Cs2ZnCl4 [Pnma]; DFT (r2SCAN); net magnetic moment: 0.00 μB/atom
YHO [Pnma]; r2SCAN+D4; net magnetic moment: 0.00 μB/atom
antiperovskite Ho3SnC; DFT-PBEsol (remark: 4f moments left out); net magnetic moment: 0.00 μB/atom
LuOF [F-43m]; DFT (r2SCAN); net magnetic moment: 0.00 μB/atom